DD-PBE0 on HSE06 geometries gives an Os-for-Al substitution in wurtzite AlN (space group P6$_{3}$mc, no. 186) (charge state +2, total spin 1/2, point group approx. Cs) a net spin on all the Al atoms of 0.07 electrons, a net spin on all the N atoms of 0.28 electrons and a net spin on all the Os atoms of 0.66 electrons.

PBEsol on HSE06 geometries gives the Ca–Cl complex (Ca$_{\mathrm{Al}}$–Cl$_{\mathrm{O}}$) in alpha-Al$_{2}$O$_{3}$ (space group R-3c, no. 167) (q = +2, S = 1, approximate C1 symmetry) a net spin on all the Al atoms of -0.01 electrons, a net spin on all the Ca atoms of 0.03 electrons, a net spin on all the Cl atoms of 0.02 electrons and a net spin on all the O atoms of 1.95 electrons.